DFT results

| crystal | symmetry | system | theory | remark | result |
|---|---|---|---|---|---|
| Fe2Ge | Pbcm | - | r2SCAN | - | maximum local magnetic moment 2.79 Bohr magnetons; volume magnetization μ0M 1.53 T; magnitude of the spin polarisation P at the Fermi energy 58 %; E(lowest non-FM order) − E(FM) 26 meV per magnetic atom |
| SbSe | P-3m1 | - | r2SCAN+D4 | - | mass density 5.90 g/cm³; energy relative to competing phases 23 meV atom⁻¹; density of states at the Fermi level 0.03 per eV per atom |
| Fe5B3 | No. 140 | - | r2SCAN | - | volume 9 A^3/atom |
| NaSrAuHgAs2 | No. 11 | - | r2SCAN+rVV10 | - | bulk modulus B0 44 GPa |
| TaVO3F4 | No. 6 | - | the RPA on formation and cohesion (on r2SCAN's orbitals) | - | RPA formation energy -2.84 eV/atom |
| HfZnP | No. 129 | - | r2SCAN+rVV10 | - | net magnetization 0.0 Bohr magnetons per atom |
| Sr2Ag2O3 | No. 59 | - | r2SCAN | - | mass density 6.48 g/cm³; energy relative to competing phases 37 meV atom⁻¹; cohesive energy per atom 4.32 eV/atom; density of states at the Fermi level 0.14 per eV per atom |
| lithium selenoindate | No. 26 | - | r2SCAN+rVV10 | - | volume 26 A^3/atom |
| Ag12Au4Te7Se | No. 1 | - | r2SCAN | - | volume 23 A^3/atom |
| Sr4Ru2TeO12 | No. 12 | - | r2SCAN | - | maximum local magnetic moment 1.31 Bohr magnetons; volume magnetization μ0M 0.00 T; E(lowest non-FM order) − E(FM) -51 meV per magnetic atom |
| Sc2Sn2O5 | No. 54 | - | r2SCAN+rVV10 | - | formation energy from the elements -2.7 eV/atom |
| LiAg2VO4 | No. 14 | - | r2SCAN | - | formation energy from the elements -1.7 eV/atom |
| Ba2MgIrO6 | No. 164 | - | r2SCAN | the magnetic order is undecided | maximum local magnetic moment 1.12 Bohr magnetons; volume magnetization μ0M 0.00 T |
| GeSb4S4 | No. 164 | - | r2SCAN+rVV10 | - | bulk modulus B0 33 GPa |
| La3Ti2N6 | No. 139 | - | r2SCAN | - | shear modulus 78 GPa; elastic modulus 201 GPa |
| W2MnB2 | No. 65 | (010)-oriented surface | r2SCAN | - | E_surf 3.1 J/m2 |